Calculated properties

## Er (P63/mmc, no. 194)
HSE06+D3 results
remark: 4f moments left out
μ_spin(Er): 0.36 μB
lab value: ordered moment 9 μB (hcp, for Er, neutron diffraction)